Relaxed structures from a DFT study of interstitial Zn near the interface of amorphous SiO2 on amorphous InGaZnO4 (model 2)

They can include metastable forms and reference structures, such as a clean host or a free molecule. Learned potentials proposed many of the starting structures, and made any amorphous part.

A periodic cell (Ga20In20O150Si35Zn21, charge +1, net moment 1 μB), relaxed in r2SCAN:
246
Lattice="11 0 0 0 11 0 0 0 26.7144" pbc="T T T"
In 0 9.03 0.045
In 8.435 5.821 0.114
O 3.523 9.053 0.139
Zn 9.033 1.159 0.227
O 6.997 1.475 0.171
Zn 10.742 3.512 0.602
O 7.246 3.98 0.553
O 6.719 6.929 0.741
O 6.787 9.497 0.908
Zn 5.894 0.189 0.962
O 9.747 10.536 0.98
Ga 2.547 10.515 1.088
Zn 2.676 7.561 1.229
O 9.728 7.783 1.263
Zn 2.366 2.537 1.717
O 3.962 6.232 1.685
O 4.231 0.049 1.783
O 9.563 2.408 1.799
O 1.445 9.17 1.806
O 1.035 4.07 2.011
O 9.098 5.324 2.109
O 1.625 0.838 2.152
In 8.491 9.217 2.239
Zn 10.719 6.559 2.345
Zn 10.573 0.709 2.434
In 7.904 3.439 2.573
In 5.731 6.649 2.578
O 3.513 3.3 3.002
O 1.492 6.828 2.95
In 2.837 5.23 3.169
O 6.617 1.999 3.355
O 7.476 7.638 3.449
Ga 4.574 10.256 3.446
O 8.955 10.796 3.526
O 6.764 5.065 3.647
Ga 1.639 8.588 3.623
O 3.546 8.745 3.695
In 0.057 3.581 3.77
Ga 8.501 5.987 3.836
O 6.371 10.182 3.762
Zn 4.835 2.381 4.016
Zn 1.93 0.812 4.231
O 0.172 1.619 4.262
Ga 7.387 0.653 4.387
O 9.155 4.065 4.405
O 4.449 6.243 4.408
O 10.069 6.752 4.43
O 3.868 0.615 4.477
O 0.931 10 4.619
Zn 10.095 0.074 5.141
O 1.542 4.621 5.08
Zn 6.89 8.676 5.104
Ga 5.74 5.139 5.326
Ga 3.734 7.707 5.43
O 1.81 7.771 5.549
O 8.622 1.316 5.636
O 4.589 3.627 5.606
O 5.027 9.01 5.962
Ga 2.777 3.58 6.098
In 0.274 6.317 6.084
O 6.671 6.744 6.133
O 8.316 9.557 6.098
O 6.154 0.969 6.258
O 2.389 1.762 6.279
In 9.02 3.225 6.384
O 7.044 4.23 6.421
In 4.288 0.081 6.504
Ga 1.11 9.454 6.458
O 10.979 10.927 6.933
O 3.997 6.659 7.012
O 9.577 5.298 7.119
Zn 7.829 0.37 7.265
Zn 6.126 2.692 7.27
Ga 7.755 5.796 7.309
O 2.693 9.889 7.28
Ga 0.898 1.444 7.377
O 10.881 2.968 7.368
Zn 5.564 7.754 7.479
O 10.901 8.295 7.473
Ga 9.095 8.849 7.558
O 2.812 4.057 7.874
O 8.023 2.264 8.106
O 1.125 6.091 8.172
Ga 3.013 5.878 8.31
O 8.285 7.403 8.38
O 4.415 0.629 8.618
Zn 0.043 4.472 8.556
O 8.387 10.121 8.774
Zn 3.336 2.463 8.874
O 5.412 3.041 9.048
O 5.444 8.75 9.045
O 1.652 1.404 9.069
O 7.158 5.296 9.062
Ga 0.703 7.768 9.232
In 3.561 9.728 9.174
O 2.61 7.782 9.605
Ga 8.587 2.691 9.771
O 4.19 5.744 9.769
Ga 8.727 6.157 9.777
Ga 5.66 4.637 9.92
Zn 9.865 10.548 9.99
O 9.467 4.375 10.061
O 0.472 9.478 10.094
O 9.921 1.482 10.15
In 7.095 8.94 10.249
O 10.463 6.869 10.315
In 5.249 1.343 10.476
Ga 0.646 1.994 10.459
O 1.013 3.853 10.616
O 3.657 2.672 10.904
O 7.375 2.155 11.103
Ga 3.74 7.1 11.073
O 3.505 10.609 11.088
O 8.006 7.122 11.189
O 6.131 10.607 11.319
Zn 10.739 5.067 11.499
O 8.767 9.712 11.51
Ga 2.602 3.959 11.577
O 5.963 4.737 11.781
O 5.376 7.835 11.775
In 1.581 10.099 11.765
O 0.874 1.085 12.011
O 3.076 5.688 12.174
In 9.755 7.934 12.307
In 7.732 0.404 12.363
O 2.781 8.313 12.373
Zn 7.016 3.35 12.698
In 6.797 6.435 12.74
In 4.535 9.607 12.661
O 10.957 6.248 12.945
Zn 1.748 6.885 13.21
O 0.229 9.162 13.265
O 6.154 1.782 13.415
O 2.255 3.596 13.371
O 8.235 4.594 13.569
In 4.28 4.505 13.756
In 1.156 1.786 13.923
O 8.242 7.538 13.854
O 2.174 10.75 13.919
O 8.819 0.588 14.006
O 10.551 3.305 14.015
O 5.436 6.25 14.342
O 5.369 10.493 14.269
Si 0.983 9.852 14.546
Si 5.491 1.033 14.707
Si 9.228 3.953 14.698
Zn 0.985 4.581 14.871
O 4.029 1.708 15.074
O 0.027 0.011 15.209
O 2.01 6.258 15.167
Si 9.389 10.881 15.306
Si 8.097 8.025 15.397
O 3.877 8.078 15.439
O 9.014 9.333 15.512
O 8.289 3.02 15.628
Si 5.258 7.252 15.62
O 1.666 2.825 15.71
O 6.513 8.254 15.687
O 1.356 8.766 15.661
O 9.992 4.981 15.81
O 6.404 1.244 16.042
Si 2.418 7.601 16.016
Si 3.197 2.58 16.157
O 3.998 4.036 16.207
O 8.562 6.981 16.525
O 8.941 0.657 16.633
Si 7.817 1.809 16.599
O 5.122 6.323 16.931
Si 9.422 5.778 17.149
Si 4.721 4.853 17.444
O 3.126 1.899 17.595
O 2.534 7.505 17.611
O 6.03 4.095 17.914
O 7.766 2.292 18.133
O 8.52 4.827 18.066
O 10.59 6.34 18.108
O 0.732 0.809 18.385
Si 7.436 3.781 18.637
O 3.675 4.879 18.649
Si 2.016 1.777 18.764
O 1.43 3.21 19.224
Si 2.596 7.942 19.175
O 9.872 9.792 19.249
O 3.005 9.484 19.413
Si 10.855 0.072 19.555
Si 10.877 6.607 19.704
O 1.16 7.572 19.795
O 2.908 1.1 19.931
O 3.679 7.083 19.991
O 7.377 3.848 20.235
Si 3.813 5.491 20.154
O 9.932 1.164 20.338
O 0.126 5.167 20.424
O 9.702 7.455 20.442
Si 2.577 10.624 20.499
Si 1.265 4.019 20.626
Si 9.296 9.019 20.606
O 0.978 10.534 20.603
O 5.261 5.261 20.753
O 2.646 4.784 21.009
O 7.707 9.077 20.965
Si 6.471 4.459 21.433
Si 9.398 0.624 21.785
O 0.987 2.901 21.762
O 9.837 10.014 21.825
O 7.777 0.571 21.882
O 3.213 10.513 21.949
Si 7.247 10.046 22.219
O 5.822 3.253 22.279
O 7.307 5.489 22.315
O 5.658 9.901 22.316
O 10.05 1.55 22.93
Si 4.4 10.618 23.018
Si 0.475 2.293 23.167
O 4.87 1.103 23.434
O 9.615 5.012 23.413
O 8.801 7.431 23.371
Si 8.257 5.905 23.55
Si 5.289 2.637 23.65
O 7.858 9.774 23.705
O 1.394 1.24 24.017
O 3.935 3.373 24.21
O 0.483 3.503 24.221
O 0.94 6.026 24.284
O 3.862 9.896 24.348
Si 8.873 8.697 24.379
Si 10.78 4.911 24.503
O 6.452 2.85 24.773
O 3.227 7.335 24.815
O 10.32 9.186 24.825
O 7.574 5.669 24.965
Si 2.053 6.379 25.402
O 5.585 8.342 25.443
Si 3.999 8.659 25.364
Si 1.209 1.273 25.645
Si 3.457 3.535 25.742
O 8.163 8.233 25.793
O 2.735 4.964 25.943
O 10.248 4.917 26.057
O 10.788 1.836 26.185
O 2.38 2.363 26.269
O 1.536 10.813 26.252
Si 6.372 2.937 26.394
Si 6.737 8.272 26.541
O 1.302 7.16 26.603
O 4.76 3.196 26.695

A periodic cell (Ga20In20O150Si35Zn21, charge +2), relaxed in r2SCAN:
246
Lattice="11 0 0 0 11 0 0 0 26.7144" pbc="T T T"
O 4.754 3.191 0.003
In 10.997 9.033 0.036
In 8.428 5.821 0.105
O 3.519 9.061 0.131
Zn 9.031 1.166 0.235
O 7 1.481 0.189
Zn 10.749 3.517 0.6
O 7.242 3.986 0.564
O 6.714 6.928 0.74
Zn 5.887 0.178 0.935
O 6.792 9.495 0.909
O 9.748 10.542 0.984
Ga 2.546 10.517 1.085
Zn 2.68 7.571 1.229
O 9.732 7.791 1.264
Zn 2.37 2.546 1.724
O 3.961 6.247 1.707
O 4.232 0.05 1.779
O 9.578 2.422 1.821
O 1.453 9.172 1.815
O 1.042 4.085 2.01
O 9.098 5.337 2.114
O 1.627 0.842 2.155
In 8.496 9.222 2.238
Zn 10.728 6.565 2.331
Zn 10.58 0.711 2.431
In 7.91 3.455 2.576
In 5.737 6.658 2.585
O 3.485 3.3 3.05
O 1.486 6.835 2.978
In 2.835 5.242 3.179
O 6.627 2.02 3.371
Ga 4.577 10.267 3.441
O 7.474 7.651 3.459
O 8.962 10.798 3.533
Ga 1.643 8.599 3.629
O 6.771 5.08 3.666
O 3.548 8.76 3.726
In 0.054 3.581 3.755
Ga 8.509 6.006 3.837
O 6.371 10.191 3.78
Zn 4.846 2.396 4.022
Zn 1.94 0.819 4.219
O 0.187 1.628 4.279
Ga 7.401 0.661 4.376
O 9.168 4.084 4.417
O 4.456 6.254 4.434
O 10.062 6.782 4.447
O 3.873 0.628 4.473
O 0.936 10.006 4.634
Zn 10.112 0.091 5.141
O 1.534 4.63 5.097
Zn 6.891 8.686 5.113
Ga 5.752 5.155 5.34
Ga 3.738 7.717 5.448
O 8.629 1.322 5.639
O 4.606 3.636 5.632
O 1.813 7.78 5.579
O 5.032 9.017 5.999
Ga 2.785 3.585 6.09
In 0.282 6.326 6.073
O 8.311 9.559 6.123
O 6.681 6.765 6.176
O 6.158 0.982 6.266
O 2.409 1.767 6.3
In 9.024 3.234 6.379
O 7.058 4.25 6.441
In 4.29 0.097 6.493
Ga 1.118 9.463 6.47
O 3.993 6.668 7.045
O 10.983 10.935 6.951
O 9.588 5.321 7.143
Zn 7.831 0.382 7.255
Zn 6.125 2.705 7.259
Ga 7.765 5.808 7.335
O 2.696 9.912 7.29
Ga 0.912 1.45 7.383
O 10.873 2.962 7.386
Zn 5.558 7.767 7.503
O 10.916 8.314 7.519
Ga 9.118 8.866 7.567
O 2.786 4.06 7.873
O 8.035 2.281 8.114
O 1.119 6.12 8.23
Ga 3.001 5.867 8.319
O 8.319 7.433 8.45
Zn 0.051 4.491 8.514
O 4.443 0.627 8.615
O 8.416 10.153 8.779
Zn 3.352 2.473 8.866
O 5.41 3.048 9.042
O 1.664 1.424 9.083
O 7.16 5.317 9.092
O 5.428 8.683 9.126
In 3.572 9.748 9.171
Ga 0.721 7.799 9.27
O 2.632 7.813 9.628
Ga 8.611 2.71 9.768
O 4.126 5.686 9.824
Ga 8.736 6.16 9.817
Ga 5.657 4.635 9.925
Zn 9.921 10.591 9.956
O 9.505 4.403 10.069
O 0.523 9.527 10.113
O 9.952 1.524 10.196
In 7.159 8.945 10.203
O 10.499 6.916 10.441
In 5.257 1.333 10.472
Ga 0.684 2.07 10.464
O 1.106 3.907 10.651
O 3.678 2.666 10.92
O 7.388 2.16 11.095
Ga 3.774 7.142 11.055
O 3.557 10.672 11.082
O 7.996 7.107 11.231
O 6.182 10.589 11.303
Zn 10.812 5.097 11.471
O 8.816 9.723 11.486
Ga 2.741 4.037 11.566
O 5.916 4.72 11.782
O 5.379 7.796 11.848
In 1.625 10.203 11.769
O 0.906 1.168 12.027
O 3.047 5.804 12.21
In 7.785 0.429 12.313
In 9.699 7.947 12.327
O 2.807 8.421 12.346
In 4.615 9.635 12.613
Zn 6.896 3.324 12.689
In 6.76 6.362 12.76
O 0.001 6.134 13.068
Zn 1.608 7.161 13.089
O 0.266 9.072 13.27
O 6.11 1.738 13.388
O 2.292 3.712 13.371
O 8.086 4.517 13.672
In 1.148 1.854 13.938
O 10.432 3.244 13.926
O 8.251 7.432 13.876
O 2.074 10.815 13.946
O 8.601 0.317 14.102
In 3.661 5.083 14.156
O 5.207 10.5 14.318
O 5.393 6.187 14.429
Zn 0.667 4.787 14.566
Si 0.924 9.869 14.561
Si 5.407 1.044 14.688
Si 9.131 3.835 14.717
O 3.971 1.81 15.008
O 2.106 6.295 15.105
O 10.913 10.965 15.224
Si 8.124 7.894 15.431
Si 9.296 10.715 15.384
O 3.919 8.109 15.461
O 1.365 8.77 15.646
O 9.132 9.123 15.604
O 8.322 2.839 15.677
O 1.615 2.941 15.659
Si 5.287 7.275 15.677
O 6.551 8.247 15.664
O 9.943 4.891 15.787
O 6.283 1.243 16.047
Si 2.455 7.655 16.021
Si 3.131 2.644 16.11
O 3.974 4.12 16.162
Si 7.724 1.672 16.639
O 8.437 6.787 16.55
O 8.765 0.444 16.704
O 5.117 6.362 16.992
Si 9.399 5.654 17.17
O 3.08 1.967 17.543
Si 4.744 4.865 17.459
O 2.53 7.495 17.601
O 6.071 4.09 17.826
O 8.59 4.64 18.095
O 10.553 6.3 18.087
O 7.661 2.171 18.166
O 0.71 0.82 18.359
Si 7.413 3.683 18.642
Si 1.993 1.791 18.736
O 3.708 4.831 18.661
O 1.407 3.213 19.222
Si 2.579 7.932 19.177
O 9.873 9.792 19.235
O 2.995 9.469 19.405
Si 10.845 0.078 19.543
Si 10.849 6.59 19.688
O 1.133 7.555 19.759
O 2.92 1.094 19.859
O 3.661 7.059 19.972
O 7.304 3.795 20.226
Si 3.803 5.472 20.167
O 9.921 1.165 20.331
O 0.101 5.16 20.421
O 9.679 7.45 20.41
Si 2.581 10.636 20.473
Si 1.24 4.011 20.629
Si 9.287 9.019 20.59
O 0.983 10.555 20.582
O 5.245 5.263 20.783
O 2.623 4.778 21.005
O 7.7 9.079 20.953
Si 6.447 4.435 21.447
Si 9.395 0.618 21.78
O 0.977 2.891 21.763
O 9.839 10.009 21.807
O 7.774 0.566 21.879
O 3.223 10.555 21.919
Si 7.241 10.042 22.214
O 5.793 3.237 22.295
O 7.323 5.452 22.301
O 5.652 9.898 22.31
O 10.047 1.539 22.928
Si 4.394 10.614 23.013
Si 0.469 2.285 23.173
O 9.623 5.009 23.41
O 8.788 7.419 23.359
O 4.87 1.085 23.471
Si 8.258 5.89 23.543
Si 5.277 2.623 23.673
O 7.857 9.765 23.696
O 1.388 1.235 24.025
O 3.922 3.36 24.229
O 0.481 3.495 24.226
O 0.945 6.018 24.295
O 3.83 9.864 24.316
Si 8.868 8.684 24.37
Si 10.781 4.907 24.506
O 6.443 2.85 24.789
O 3.236 7.312 24.835
O 10.316 9.171 24.817
O 7.571 5.654 24.956
Si 2.053 6.368 25.418
O 5.585 8.361 25.442
Si 3.994 8.653 25.357
Si 1.2 1.27 25.651
Si 3.45 3.526 25.761
O 8.161 8.22 25.787
O 2.725 4.952 25.969
O 10.243 4.917 26.059
O 10.781 1.838 26.194
O 2.375 2.352 26.286
O 1.52 10.807 26.258
Si 6.367 2.939 26.409
Si 6.736 8.271 26.539
O 1.3 7.157 26.616

A periodic cell (Ga20In20O150Si35Zn21), relaxed in r2SCAN:
246
Lattice="11 0 0 0 11 0 0 0 26.7144" pbc="T T T"
O 4.787 3.197 -0.002
In 0.028 9.053 0.041
In 8.476 5.845 0.127
O 3.542 9.07 0.103
Zn 9.065 1.188 0.243
O 7.031 1.495 0.21
Zn 10.78 3.531 0.623
O 7.267 4.008 0.58
O 6.733 6.944 0.722
O 6.828 9.516 0.893
Zn 5.931 0.201 0.986
O 9.784 10.562 0.984
Ga 2.58 10.531 1.079
Zn 2.703 7.577 1.211
O 9.753 7.813 1.256
Zn 2.399 2.561 1.745
O 3.993 6.253 1.671
O 4.259 0.056 1.778
O 9.585 2.435 1.794
O 1.476 9.186 1.785
O 1.064 4.081 2.033
O 1.662 0.856 2.139
O 9.133 5.357 2.11
In 8.524 9.266 2.246
Zn 10.608 0.751 2.444
Zn 10.745 6.6 2.355
In 7.948 3.478 2.601
In 5.761 6.675 2.57
O 1.53 6.858 2.927
O 3.567 3.341 2.994
In 2.874 5.265 3.174
O 6.651 2.058 3.387
O 7.508 7.683 3.422
Ga 4.615 10.293 3.459
O 8.982 10.871 3.518
Ga 1.678 8.615 3.611
O 6.802 5.114 3.66
O 3.585 8.78 3.663
O 6.421 10.25 3.737
In 0.104 3.624 3.823
Ga 8.53 6.032 3.843
Zn 4.872 2.439 4.05
Zn 1.975 0.839 4.222
O 0.216 1.648 4.25
Ga 7.422 0.718 4.424
O 9.191 4.118 4.417
O 4.491 6.297 4.39
O 10.104 6.81 4.402
O 3.918 0.658 4.475
O 0.971 10.037 4.586
Zn 10.099 0.113 5.144
O 1.591 4.683 5.069
Zn 6.934 8.73 5.078
Ga 5.774 5.216 5.35
Ga 3.777 7.767 5.408
O 1.854 7.812 5.525
O 4.613 3.705 5.616
O 8.665 1.409 5.666
O 5.064 9.087 5.916
O 8.38 9.612 6.024
Ga 2.817 3.651 6.099
In 0.259 6.397 6.105
O 6.727 6.829 6.112
O 2.454 1.829 6.233
O 6.194 1.055 6.289
In 9.051 3.343 6.442
Ga 1.145 9.493 6.428
In 4.327 0.162 6.525
O 7.042 4.314 6.46
O 0.023 10.971 6.892
O 4.092 6.704 6.972
O 9.577 5.393 7.099
O 2.734 9.932 7.244
Zn 7.885 0.506 7.301
Ga 0.951 1.48 7.299
O 10.986 3.048 7.25
Ga 7.786 5.9 7.342
Zn 6.162 2.776 7.356
O 10.902 8.345 7.407
Zn 5.62 7.862 7.451
Ga 9.095 8.893 7.512
O 2.785 4.163 7.888
O 1.199 6.212 8.102
O 8.05 2.406 8.156
Ga 3.094 6.048 8.32
O 8.255 7.507 8.41
Zn 0.675 4.359 8.47
O 4.437 0.7 8.639
O 8.437 10.215 8.698
O 1.718 1.422 8.972
Zn 3.347 2.577 8.961
O 5.455 8.862 9.005
O 5.391 3.104 9.137
O 7.247 5.322 9.074
Ga 0.689 7.822 9.204
In 3.543 9.806 9.172
O 2.64 7.805 9.542
O 4.283 5.825 9.758
Ga 8.59 2.764 9.865
Ga 8.803 6.146 9.877
Zn 9.934 10.601 9.932
O 9.945 1.533 10.01
Ga 5.737 4.715 9.961
O 0.59 9.583 9.973
In 7.169 9.024 10.131
Ga 0.669 2.005 10.345
O 0.986 3.845 10.322
O 10.416 7.043 10.274
In 5.182 1.362 10.562
O 9.23 4.395 10.569
O 3.54 2.755 11.01
O 7.37 2.074 11.13
Ga 3.65 7.106 11.065
O 3.499 10.682 11.092
O 7.956 7.225 11.171
O 6.137 10.59 11.316
O 8.83 9.786 11.416
Ga 2.326 4.015 11.619
O 6.107 4.768 11.816
O 5.271 7.819 11.754
In 1.556 10.128 11.77
O 0.853 1.087 11.891
O 2.853 5.736 12.072
Zn 10.342 4.677 12.165
In 9.711 7.984 12.293
O 2.727 8.371 12.346
In 7.74 0.343 12.435
In 4.534 9.6 12.602
Zn 7.17 3.339 12.669
In 6.72 6.604 12.702
O 1.012 3.82 12.989
O 10.819 6.351 13.006
Zn 1.623 6.939 13.149
O 0.208 9.178 13.247
O 6.34 1.75 13.526
O 8.641 4.242 13.57
In 4.38 4.411 13.57
In 1.022 1.796 13.835
O 8.223 7.537 13.9
O 1.992 10.875 13.959
O 5.395 10.411 14.21
O 8.424 10.752 14.203
O 10.134 2.258 14.425
O 5.544 6.17 14.357
Si 0.888 9.861 14.575
Si 5.535 0.929 14.698
Zn 1.032 4.714 14.822
O 4.054 1.582 14.932
Si 9.241 3.473 14.88
O 2.041 6.31 15.121
O 1.925 3.027 15.335
O 3.968 8.06 15.39
O 10.84 10.786 15.369
Si 8.142 7.762 15.515
Si 9.242 10.53 15.533
Si 5.288 7.15 15.632
O 1.46 8.789 15.607
O 8.042 2.962 15.845
O 10.193 4.546 15.837
O 6.585 8.065 15.878
Si 3.307 2.529 15.997
Si 2.499 7.622 15.963
O 9.09 8.968 15.988
O 6.264 1.066 16.148
O 4.33 3.758 16.309
O 8.545 6.444 16.381
O 8.778 0.501 16.736
Si 7.649 1.643 16.735
O 4.95 6.236 16.909
Si 9.558 5.44 17.121
O 2.905 1.766 17.341
Si 4.855 4.743 17.476
O 2.567 7.52 17.566
O 6.305 4.381 18.007
O 10.634 6.244 18.029
O 8.87 4.428 18.16
O 0.652 0.735 18.325
O 7.529 2.13 18.272
Si 1.954 1.696 18.624
Si 7.554 3.678 18.723
O 3.798 4.645 18.678
Si 2.63 7.862 19.142
O 1.411 3.129 19.151
O 9.87 9.716 19.244
Si 10.845 -0.001 19.53
O 3.071 9.38 19.469
Si 10.901 6.527 19.633
O 2.92 1.027 19.737
O 1.177 7.5 19.739
O 3.69 6.936 19.914
Si 3.849 5.354 20.137
O 9.937 1.093 20.327
O 7.474 3.815 20.319
O 0.149 5.095 20.37
O 9.721 7.371 20.384
Si 2.611 10.603 20.435
Si 1.269 3.926 20.563
Si 9.312 8.932 20.594
O 1.011 10.494 20.552
O 5.273 5.182 20.816
O 2.654 4.669 20.972
O 7.725 8.991 20.973
Si 6.515 4.419 21.476
O 0.982 2.813 21.707
Si 9.42 0.549 21.772
O 9.863 9.937 21.808
O 7.798 0.503 21.852
O 3.257 10.649 21.891
Si 7.255 9.989 22.199
O 5.896 3.189 22.314
O 5.662 9.872 22.281
O 7.305 5.489 22.355
O 10.069 1.477 22.919
Si 4.421 10.617 22.991
Si 0.487 2.247 23.137
O 9.635 5 23.405
O 8.848 7.419 23.373
O 4.946 1.056 23.504
Si 8.287 5.901 23.564
Si 5.347 2.602 23.689
O 7.861 9.742 23.69
O 1.415 1.224 24.012
O 3.984 3.344 24.22
O 0.496 3.481 24.163
O 0.975 6 24.275
O 3.833 9.839 24.266
Si 8.9 8.694 24.373
Si 10.808 4.889 24.486
O 6.5 2.853 24.811
O 3.273 7.302 24.817
O 10.34 9.204 24.818
O 7.616 5.673 24.985
Si 4.02 8.653 25.336
Si 2.082 6.363 25.398
O 5.616 8.383 25.425
Si 1.231 1.28 25.64
Si 3.491 3.522 25.747
O 8.191 8.234 25.785
O 2.76 4.947 25.938
O 10.281 4.902 26.042
O 10.817 1.857 26.18
O 1.553 10.818 26.247
O 2.411 2.355 26.261
Si 6.405 2.952 26.431
Si 6.764 8.29 26.531
O 1.328 7.161 26.585

A periodic cell (Ga20In20O150Si35Zn21), relaxed in r2SCAN:
246
Lattice="11 0 0 0 11 0 0 0 26.7144" pbc="T T T"
In 8.426 5.873 0.14
O 3.517 9.082 0.136
In 10.99 9.058 0.06
Zn 9.032 1.192 0.25
O 6.995 1.514 0.155
Zn 10.732 3.555 0.635
O 7.25 4.017 0.558
O 6.691 6.971 0.728
O 6.79 9.547 0.902
Zn 5.907 0.247 0.999
O 9.745 10.564 0.989
Ga 2.545 10.539 1.097
Zn 2.674 7.581 1.239
O 9.709 7.808 1.262
Zn 2.371 2.557 1.749
O 3.96 6.248 1.679
O 4.23 0.08 1.783
O 9.552 2.432 1.806
O 1.44 9.194 1.807
O 1.04 4.075 2.033
O 9.089 5.351 2.123
O 1.623 0.858 2.157
In 8.479 9.257 2.261
Zn 10.695 6.602 2.382
Zn 10.567 0.743 2.461
In 7.909 3.47 2.602
In 5.73 6.658 2.582
O 1.494 6.847 2.931
O 3.553 3.335 2.986
In 2.842 5.252 3.18
O 6.622 2.022 3.369
O 7.478 7.657 3.438
Ga 4.589 10.28 3.442
O 8.959 10.845 3.536
Ga 1.646 8.6 3.63
O 6.768 5.085 3.668
O 3.556 8.769 3.673
O 6.391 10.219 3.74
In 0.078 3.608 3.817
Ga 8.5 6.006 3.87
Zn 4.842 2.417 4.037
Zn 1.944 0.818 4.238
O 0.197 1.637 4.285
Ga 7.39 0.696 4.438
O 9.168 4.093 4.429
O 4.467 6.261 4.395
O 10.076 6.783 4.43
O 3.882 0.638 4.48
O 0.932 10.015 4.623
O 1.567 4.636 5.109
Zn 6.906 8.697 5.083
Zn 10.104 0.078 5.157
Ga 5.746 5.173 5.364
Ga 3.751 7.722 5.414
O 1.836 7.774 5.526
O 4.59 3.654 5.641
O 8.675 1.369 5.664
O 5.055 9.018 5.935
O 8.364 9.545 6.046
Ga 2.796 3.61 6.147
In 0.259 6.324 6.114
O 6.718 6.763 6.145
O 6.217 0.956 6.237
O 2.423 1.789 6.31
In 9.076 3.289 6.448
O 7.048 4.239 6.441
In 4.327 0.08 6.496
Ga 1.128 9.441 6.453
O 4.08 6.623 6.961
O 0.001 10.919 6.964
O 9.57 5.338 7.143
O 2.724 9.868 7.246
Zn 7.915 0.394 7.274
Zn 6.176 2.68 7.268
Ga 0.931 1.431 7.373
O 10.928 2.972 7.45
Ga 7.762 5.801 7.356
O 10.918 8.274 7.447
Zn 5.597 7.79 7.468
Ga 9.101 8.791 7.505
O 2.764 4.08 7.969
O 8.093 2.273 8.148
O 1.218 6.128 8.127
Ga 3.125 5.984 8.348
O 8.285 7.417 8.458
O 4.412 0.621 8.583
Zn 0.697 4.3 8.591
O 8.504 10.131 8.708
Zn 3.396 2.426 8.905
O 5.46 3.001 9.041
O 1.633 1.416 9.095
O 7.298 5.188 9.104
O 5.475 8.751 9.056
Ga 0.797 7.733 9.216
In 3.554 9.713 9.164
O 2.735 7.678 9.563
O 4.37 5.76 9.741
Zn 10.137 10.413 9.731
Ga 8.587 2.724 9.82
Ga 8.897 6.047 9.811
Ga 5.754 4.575 9.943
O 0.825 9.527 9.957
In 7.251 8.814 10.152
O 9.818 1.353 10.338
O 10.565 6.891 10.306
In 5.306 1.242 10.466
Ga 0.595 1.923 10.491
O 9.355 4.293 10.469
O 0.97 3.796 10.636
O 3.724 2.694 10.912
Ga 3.9 7.101 11.058
O 3.693 10.665 11.083
O 7.351 2.133 11.162
O 8.113 7.026 11.191
O 9.123 9.534 11.321
O 6.444 10.544 11.259
Ga 2.609 3.977 11.505
O 5.944 4.688 11.848
O 5.53 7.803 11.8
In 1.753 10.112 11.797
In 8.306 0.345 11.916
Zn 10.576 4.61 11.943
O 0.911 1.063 12.047
O 3.181 5.68 12.134
In 9.928 7.772 12.258
O 2.966 8.356 12.325
In 4.837 9.663 12.573
Zn 7.145 3.3 12.669
In 6.899 6.387 12.73
O 0.153 6.092 13.011
Zn 1.888 6.962 13.154
O 2.407 3.607 13.349
O 0.388 9.04 13.278
In 4.407 4.428 13.569
O 8.257 4.635 13.553
O 5.649 2.721 13.801
O 10.549 3.418 13.835
O 8.4 7.427 13.825
O 8.613 0.654 13.886
In 1.299 1.83 13.927
O 5.433 0.012 13.974
O 2.176 10.805 13.954
O 5.447 6.118 14.319
Si 0.979 9.894 14.545
Si 5.323 1.398 14.734
Si 9.259 4.01 14.671
Zn 0.989 4.789 14.699
O 10.92 0.059 15.043
Si 9.278 10.938 15.145
O 3.782 1.708 15.226
O 2.008 6.414 15.164
Si 8.146 8.019 15.303
O 3.94 8.11 15.393
O 8.983 9.375 15.355
Si 5.277 7.208 15.531
O 6.535 8.218 15.47
O 8.368 3.034 15.583
O 1.54 3.04 15.693
O 9.985 5.033 15.792
O 1.415 8.937 15.759
O 6.296 1.471 16.045
Si 2.462 7.724 16.01
Si 3.047 2.766 16.198
O 3.975 4.138 16.155
O 8.807 0.64 16.51
Si 7.778 1.873 16.55
O 8.6 7.081 16.53
O 5.204 6.362 16.906
Si 9.412 5.831 17.133
Si 4.718 4.911 17.411
O 2.631 7.605 17.605
O 2.996 2.145 17.657
O 5.981 4.084 17.91
O 8.448 4.907 18.016
O 7.81 2.352 18.09
O 10.572 6.346 18.13
O 0.658 0.919 18.4
Si 7.412 3.823 18.607
O 3.668 4.987 18.618
Si 1.913 1.907 18.813
Si 2.613 8.03 19.167
O 1.302 3.319 19.29
O 9.813 9.89 19.253
O 3.015 9.573 19.427
Si 10.808 0.153 19.568
Si 10.871 6.694 19.705
O 1.148 7.672 19.73
O 2.833 1.201 19.942
O 3.658 7.157 20.023
Si 3.812 5.561 20.138
O 7.362 3.886 20.209
O 9.908 1.243 20.38
O 9.693 7.548 20.427
O 0.128 5.306 20.513
Si 2.547 10.71 20.498
Si 9.267 9.1 20.61
O 0.949 10.583 20.582
Si 1.234 4.127 20.692
O 5.265 5.318 20.727
O 2.659 4.841 21.004
O 7.681 9.147 20.976
Si 6.463 4.499 21.417
Si 9.378 0.689 21.821
O 0.968 3.005 21.824
O 9.819 10.081 21.834
O 7.756 0.631 21.917
O 3.192 10.609 21.945
Si 7.223 10.102 22.241
O 5.799 3.301 22.265
O 7.314 5.508 22.31
O 5.634 9.957 22.323
O 10.035 1.611 22.964
Si 4.375 10.678 23.026
Si 0.46 2.354 23.212
O 4.864 1.155 23.447
O 9.617 5.056 23.429
O 8.777 7.469 23.363
Si 8.251 5.938 23.558
Si 5.283 2.692 23.652
O 7.846 9.813 23.714
O 1.385 1.289 24.031
O 3.929 3.425 24.211
O 0.469 3.548 24.279
O 0.938 6.066 24.285
O 3.83 9.935 24.338
Si 8.861 8.729 24.385
Si 10.772 4.964 24.535
O 6.454 2.907 24.764
O 3.233 7.372 24.803
O 10.312 9.208 24.826
O 7.573 5.704 24.972
Si 2.057 6.422 25.401
O 5.582 8.409 25.43
Si 3.991 8.701 25.361
Si 1.21 1.312 25.666
Si 3.455 3.576 25.75
O 8.15 8.265 25.791
O 2.732 5.005 25.941
O 10.242 4.974 26.084
O 10.79 1.873 26.206
O 2.387 2.399 26.273
O 1.539 10.847 26.254
Si 6.378 2.982 26.392
Si 6.725 8.322 26.543
O 1.306 7.208 26.592
O 4.766 3.24 26.688
